First-principles data

[HSE06 hybrid DFT] an O vacancy with added 2 H near the interface of amorphous Al2O3 on amorphous InGa3Zn2O8, 1.1 Å into the amorphous InGa3Zn2O8 from interface 1 (remark: one site in one model; a lower structure may be missing; includes a wider rearrangement of the stack; not checked against measurements): Eb (positive = bound) vs. 2 isolated interstitial H atoms 5.5 Å into a-InGa3Zn2O8, EF at the CBM of a-InGa3Zn2O8 = -0.43 eV